Zn-substituted polar orthorhombic Hf0.5Zr0.5O2 with Zn on 3.12% of cation sites and 1.56% of the O sites vacant to compensate it, (001) film at 0% biaxial strain, one quasi-random Zr16Hf15ZnO63 cell by r2SCAN+rVV10 → effective coordination number of Zn 5.0, mean bond length of Zn 2.086 Å, effective coordination number of Hf 6.7, mean bond length of Hf 2.127 Å, effective coordination number of Zr 6.7, mean bond length of Zr 2.143 Å